{"formula": "N1 Ta1", "sg": "P-6m2, no. 187", "case": "Na_{Ta}", "xc": "optB86b-vdW on r2SCAN geometries", "remark": "not checked against measurements; a structure wasn't relaxed in its final electronic state", "dissolution energy of Na with elemental bulk Na and Ta as reference states [eV]": 3.82}